DFT results

Task: estimate the LDA result for single-layer NbOCl2 with the NbOI2-type structure (relaxed from a polar initial structure) (remark: not checked against measurements).
Answer: lattice constant along the metal-oxygen chain axis 3.821 Å, lattice constant along the halogen-bridged axis 6.590 Å, distance between the top and bottom atomic planes 3.85 angstrom, metal dimerization (long minus short metal-metal distance across the halogen bridges) 0.776 Å, in-plane P_2D 83 pC/m and Z_eff per metal atom over its polar displacement 10.7 e

Q: What does PBEsol give for an NbOI2-type monolayer of NbOI2 (at -2% biaxial strain, relaxed from a polar start) (remark: not checked against measurements; it has no polar well)?
A: The lattice constant along the metal-oxygen chain axis is 3.783 Å, the lattice constant along the halogen-bridged axis is 7.317 Å, the distance between the top and bottom atomic planes is 4.59 angstrom, the metal dimerization (long minus short metal-metal distance across the halogen bridges) is 1.209 Å, the 2D stress along the metal-oxygen chain axis (positive if tensile) is -5.13 N/m and the 2D stress along the halogen-bridged axis (positive if tensile) is -1.49 N/m.